{"compound": "Ca₆FO₅", "space_group": "C2/m, no. 12", "method": "hybrid DFT (HSE06)", "remark": "doubtful: it includes the strain energy of another functional's geometry", "heat of formation [eV/atom]": -2.86}
{"compound": "F₄NiSr (010)", "space_group": "Cmc2₁, no. 36", "system": "d_slab = 7.2 Å", "method": "r2SCAN+rVV10", "remark": "not the ground state", "conduction band minimum below the vacuum level [eV]": 3.38}
{"compound": "Hf4AuZnC2", "space_group": "P-6m2", "system": "neutral Zn-on-Hf antisite (site 1 of 2), 32-atom cell, from the pure elements", "method": "DFT (PBEsol)", "E_form [eV]": 2.79}
{"compound": "LiNbO3-type zinc metagermanate", "space_group": "R3c, no. 161", "system": "manganese substituting for zinc, 1 out of 8", "method": "hybrid DFT (HSE06)", "substitution energy [eV]": -0.76}
{"compound": "AlFe₂Ga₈In", "space_group": "I4/m, no. 87", "method": "PBEsol+DMFT", "largest local d moment surviving at long times in the paramagnet [μB]": 0.783, "maximum equal-time d-shell moment [μB]": 1.845, "quasiparticle mass enhancement factor m*/m_b": 1.646}
{"compound": "SeSiTh", "space_group": "I4/mmm, no. 139", "system": "antimony substituting for silicon, 1 out of 10", "method": "hybrid DFT (HSE06)", "D(E) averaged from about 0.4 eV below to about 0.4 eV above E_F [states/eV per atom]": 0.161}
{"compound": "TiS₃ (titanium trisulphide)", "space_group": "P2₁/m, no. 11", "system": "bismuth substituting for sulfur (site 2 of 3), 1 out of 24", "method": "r2SCAN+D3(BJ)", "calculated ε(lowest unoccupied) − ε(highest occupied) [eV]": 0.000}
{"compound": "HfS (hafnium monosulfide)", "space_group": "I4₁md, no. 109", "system": "(110) facet, d_slab = 11.9 Å", "method": "r2SCAN+SOC", "VBM depth below vacuum [eV]": 2.87}